First-principles data

According to DFT (PBEsol), a (001)-oriented surface of monoclinic Cu2Y3Zn4 (space group C2/m, monoclinic) (thickness t = 22.7 Å) has an electronic DOS in a window of about ±0.2 eV centered on the Fermi energy of 0.835 states/eV per atom. At the HSE06 hybrid DFT level, tetragonal FeNb2 (space group I4/mcm, tetragonal) shows an electronic DOS in a window of about ±0.2 eV centered on the Fermi energy of 0.589 states/eV per atom. According to HSE06 hybrid DFT, TiTaZnC (space group R3m) has an electronic DOS in a window of about ±0.2 eV centered on the Fermi energy of 0.448 states/eV per atom and an average Fermi velocity of 4.093 10⁵ m/s. At the r2SCAN meta-GGA level, a (110)-oriented surface of tetragonal C5Ta3V2 (space group I4/mmm, tetragonal) (thickness t = 4.3 Å) shows an electronic DOS in a window of about ±0.2 eV centered on the Fermi energy of 0.439 states/eV per atom.